Calculated properties

| formula | space group | case | method | remark | result |
|---|---|---|---|---|---|
| Ra2GeO4 | I4/mmm | - | HSE | - | lattice constant a 4.055 Å; lattice constant c 13.49 Å; density 8.817 g/cm³; mean distance to the nearest neighbour 2.167 Å; shortest distance between two atoms 1.844 Å |
| CaZrO3 | - | (010)-oriented slab, thickness: approx. 10 Å, indexing: ordered cell | mBEEF | - | ionization energy 3.52 eV |
| NbCuAl | No. 107 | (110) facet, 12.2 Å slab | r²SCAN | - | surface energy 1.96 J/m2 |
| AgAuS2 | P-1 | Zn substituting for Ag, 1 in 9 | GGA-PBEsol | - | density of states within about 0.4 eV of the Fermi level 0.204 states/eV per atom |
| Y2LuScO6 | No. 14 | (010) facet, 10.9 Å slab | GGA-PBEsol | - | electron affinity 2.18 eV |
| HfSnS4 | No. 15 | - | PET-OMAD-S+D3(BJ) (machine-learned potential) | - | energy of formation -1.11 eV/atom |
| Pd3AuSb8 | No. 148 | (0001) facet, 11.3 Å slab | DFT-LDA | - | work function 4.58 eV |
| Na2BeGeSe4 | I-4 | neutral Se-on-Na antisite (site 2 of 2), 32-atom cell | GGA-PBEsol | doubtful: the moment doesn't fit the electron count, so bands are partly filled on this k-mesh | net spin moment of the cell 0.778 μB; largest spin moment on one atom 0.241 μB |
| CsHg2TlSe4 | I222 | - | GGA-PBEsol | doubtful: two programs disagree under PBEsol | reflectance at 589 nm 36.24 %; refractive index at 589 nm 3.633; extinction coefficient at 589 nm 1.151 |
| Sn3BiTe4 | No. 166 | neutral interstitial tin (Sn_i), periodic cell with 32 atoms | HSE | - | density of states within about 0.4 eV of the Fermi level 0.299 states/eV per atom |
| ZrPdIn2 | No. 63 | (010) facet, 10.4 Å slab | r²SCAN | - | mean distance to the nearest neighbour 2.768 Å; distance between the film's outermost nuclei 8.062 Å; shortest distance between two atoms 2.689 Å |
| Cr5Fe3 | Cmmm | (010) surface, 9.9 Å film | r²SCAN+rVV10 | doubtful | density of states within about 0.2 eV of the Fermi level 0.644 states/eV per atom; spin polarisation near the Fermi level -29.90 %; largest spin moment on one atom 3.000 μB |
| In8Te2Se3S3 | - | neutral tellurium-site vacancy (V_Te) (site 2 of 2) in a sheet, periodic cell with 32 atoms | r²SCAN | - | height between the outermost atoms 5.576 Å; mean outward shift of the defect site's first shell of neighbours -0.322 Å; largest shift of a host atom 0.525 Å |
| TiIrRh2 | No. 123 | - | GGA-PBEsol | - | volume 13.8 Å³/atom |
| HfZrCuSi4 | No. 63 | (001) facet, 3.7 Å slab | HISS | - | density of states within about 0.2 eV of the Fermi level 0.305 states/eV per atom |
| Cu2ZnSnS4 | No. 121 | mercury on the copper site (Hg_Cu), 1 of 8 replaced | r²SCAN | - | substitution energy 1.58 eV |